Simulation summary

r2SCAN+rVV10 predicts that Au(001) on LiGaO2(100) (β-NaFeO2 structure) has an interfacial distance of 2.52 angstrom.
r2SCAN+rVV10 gives the Bi(01-12)–monolayer HfS2 interface an interlayer distance of 3.246 angstrom and a vacuum-level shift ΔE_vac upon sheet adsorption of 1.036 eV.
r2SCAN+rVV10 gives a vertical MoO3/Bi2Te2Se heterostructure of monolayers (remark: unreliable, as it has next to no gap) an interlayer distance of 2.953 angstrom.
r2SCAN+rVV10 gives the TiN(110)–monolayer SnSe interface (remark: the sheet didn't stay whole) an interlayer distance of 2.179 angstrom.
r2SCAN+rVV10 gives W(110) deposited on quartz-type SiO2(0001) an interfacial distance of 3.29 angstrom.
r2SCAN+rVV10 predicts that the Bi(01-12)–monolayer PdSe2 interface has an interlayer distance of 3.041 angstrom.
r2SCAN+rVV10 gives Au(111) deposited on α-cristobalite-type SiO2(111) an interfacial distance of 2.82 angstrom.
r2SCAN+rVV10 predicts that the Ru(11-20)–monolayer SnSe interface (remark: the sheet didn't stay whole) has an interlayer distance of 1.139 angstrom.
r2SCAN+rVV10 predicts that Ru(0001) deposited on K-ended KMgF3(001) has an interfacial distance of 3.05 angstrom.
r2SCAN+rVV10 gives monolayer ZrS3 on Bi(01-12) an interlayer distance of 3.37 angstrom and a vacuum-level shift ΔE_vac upon sheet adsorption of 0.687 eV.
r2SCAN+rVV10 gives the Sc(0001)–monolayer SnSe interface (remark: the sheet didn't stay whole) an interlayer distance of 1.854 angstrom.